Q: What does r2SCAN give for SrPtSeO₆ [P312, trigonal]?
A: The cell volume per atom is 13.3 Å^3/atom.

Q: What does RS-DDH+SOC give for CdZn₄Se₂Te₃ [R3m, rhombohedral]?
A: The calculated lowest direct band-gap energy E_dir is 1.207 eV.

Task: estimate the r2SCAN result for Pt2CuAl [I4/mmm].
Answer: cell volume per atom 13.8 Å^3/atom

Q: What does PET-OMat-S+D3(BJ) (machine-learned potential) give for AlPS₃Se [P1, triclinic]?
A: The G_Hill is 16.84 GPa, the Young's modulus (Voigt–Reuss–Hill average) is 41.89 GPa, the Poisson's ratio νH in the Hill approximation is 0.244, the longitudinal wave speed cL in a polycrystal is 4.159 km/s, the S-wave velocity of the polycrystalline material is 2.421 km/s and the θD from elastic constants is 283.4 K.

Task: estimate the MACE-MPA-0 (machine-learned potential) result for NiSi2P3 [Imm2] (+1% uniaxial strain along [100]).
Answer: energy difference ΔE with respect to the unstrained lattice 0.405 meV per atom and σ (uniaxial, tension positive) 0.771 GPa

Q: What does HSE06 give for TaGeSi [Fdd2, orthorhombic]?
A: The E_f is -0.34 eV atom⁻¹.

Q: What does SCAN+rVV10 give for VCr2 [Fd-3m]?
A: The cell volume per atom is 12.1 Å^3/atom.

Task: estimate the HSE06 result for SrHg₂In₂ [I4/mmm, tetragonal].
Answer: calculated band gap 0.00 eV

Task: estimate the r2SCAN+SOC result for Mg₃Ir₂PtIn₃ [P6̄2m, hexagonal].
Answer: E_f -0.40 eV atom⁻¹

Task: estimate the r2SCAN+D3(BJ) result for Sc₂S₃ [R3̄, rhombohedral] (at 2 GPa) (remark: without LO-TO splitting).
Answer: top zone-centre optical mode 373 cm-1

Task: estimate the BEEF-vdW result for InSiS₃ [P3̄1m, trigonal].
Answer: cell volume per atom 23.9 Å^3/atom

Task: estimate the MACE-MPA-0+D3(BJ) (machine-learned potential) result for InSiTe₃ [P3̄1m, trigonal] (-2.4% uniaxial strain along [1-100], other dimensions held).
Answer: energy difference ΔE with respect to the unstrained lattice 4.099 meV per atom and σ (uniaxial, tension positive) -1.808 GPa

Q: What does LDA give for BaSrAg₄S₄ [C2/m, monoclinic]?
A: The calculated band gap is 0.86 eV.

Task: estimate the PBEsol result for Au₂AgIn [I4/mmm, tetragonal].
Answer: softest optical mode frequency at q = 0 (negative if unstable) 65.46 cm-1, phonon resistivity ρph perpendicular to c at T = 300 K 7.654 μΩ·cm, phonon resistivity ρph parallel to c at T = 300 K 7.962 μΩ·cm, λep 0.441 and 300 K electron mean free path 11.84 nm

Task: estimate the LDA result for KAsS₂ [P3̄m1, trigonal] (remark: without LO-TO splitting).
Answer: top zone-centre optical mode 286 cm-1

Q: What does HSE06 give for Ti₃In [P4/mmm, tetragonal]?
A: The E_f is -0.10 eV atom⁻¹.

Task: estimate the r2SCAN result for WAl₂ [Cmcm, orthorhombic] (at 6 GPa).
Answer: mean density of states in a window of roughly ±0.2 eV centred on EF 0.240 states/eV per atom

Q: What does vdW-DF give for YFI₂ [P6₃/mmc, hexagonal]?
A: The cell volume per atom is 30.0 Å^3/atom.

Q: What does r2SCAN give for TiNbGaAl [Pmmm, orthorhombic] (-2% biaxial strain in the (100) plane)?
A: The cell volume per atom is 15.8 Å^3/atom.

Task: estimate the PBEsol result for Si₄CGe₃ [Amm2, orthorhombic] (at 12 GPa).
Answer: mean density of states in a window of roughly ±0.2 eV centred on EF 0.097 states/eV per atom

Task: estimate the r2SCAN result for PbHg₄S₃Se₂ [C2/m, monoclinic].
Answer: density 9.093 g/cc, mean nearest-neighbour (NN) spacing 2.779 Å, cell length a 13.33 Å, cell length b 4.031 Å, lattice parameter c 9.830 Å and β (conventional cell) 119.1 degrees

Q: What does HSEsol give for FrPtH₂ [Cmcm, orthorhombic]?
A: The softest optical mode frequency at q = 0 (negative if unstable) is 12.10 cm-1.

Task: estimate the r2SCAN result for MoB₃ [R3̄m, rhombohedral] (+2.4% biaxial strain in the (0001) plane).
Answer: mean density of states in a window of roughly ±0.2 eV centred on EF 0.116 states/eV per atom, energy difference ΔE with respect to the unstrained lattice 19.40 meV per atom and average in-plane stress (tensile positive) 13.69 GPa

Q: What does PBEsol give for CaNiCu2 [R3m]?
A: The E_f is -0.06 eV atom⁻¹.

Task: estimate the HSE06 result for PtPdSi₄ [P4/mmm, tetragonal].
Answer: cell volume per atom 15.8 Å^3/atom

Task: estimate the PBEsol+SOC result for Ni7Cu [Fm-3m] (remark: doubtful).
Answer: mean density of states in a window of roughly ±0.2 eV centred on EF 1.390 states/eV per atom

Q: What does PBEsol give for NbW3CN3 [P-6m2]?
A: The E_f is -0.61 eV atom⁻¹.

Task: estimate the r2SCAN result for SrLaI₅ [C2/c, monoclinic].
Answer: mean bond length at the Sr site for 10-fold coordination 3.730 Å

Q: What does SCAN+rVV10 give for Mg₆Ir₂Rh [P3̄m1, trigonal]?
A: The mean density of states in a window of roughly ±0.2 eV centred on EF is 0.328 states/eV per atom.

Q: What does LDA give for B20 PtAl?
A: The mean density of states in a window of roughly ±0.2 eV centred on EF is 0.208 states/eV per atom.

Q: What does LDA give for B2 MnPd [Pm-3m] (remark: not the ground state; doubtful)?
A: The mean Fermi velocity ⟨vF⟩ is 4.297 10⁵ m/s.

Task: estimate the r2SCAN result for GaAl₂As₂Sb [Cm, monoclinic].
Answer: E_f -0.44 eV atom⁻¹